Computed values

crystal, symmetry, method, theoretical smallest direct gap [eV], median energy of the optical transitions [eV]
Pb2TiCaO6, #216, HSE06, 3.566, 7.476